Computed values

crystal  space group  system  method  result
BiSbTe₃  No. 160  2D sheet, 2-layer  PBE+D3(BJ)  reciprocal of the direction-averaged inverse hole effective mass 0.233 m_0
(11-20) TlAlPAs surface  No. 156  6.2 Å slab  WC  IP 5.17 eV